When MgZnSeS [R3m] is calculated with r²SCAN, the m_e* (∥ ab) is 0.17 m_e and the electron effective mass m_e* along the c direction is 0.24 m_e.
We ran r2SCAN+rVV10 on Rb2SnCl4F2 [C2/m] and found that its electron effective mass along the b axis is 0.52 m_e, its effective electron mass at 13° to the a direction is 1.1 m_e and its electron effective mass at 13° from c* is 2.0 m_e.